We ran DFT-r2SCAN on the Pd2Ag2Al(0 0 1) surface in I4/mmm, No. 139 and found that its WF is 4.11 eV.
We ran DFT-r2SCAN on the (201) surface of Nb6GeSb in Pm-3 and found that its WF is 3.98 eV.